{"formula": "orthorhombic GeSnS2", "sg": "Pma2", "xc": "HSE06@PBE", "theoretical band gap [eV]": 1.14}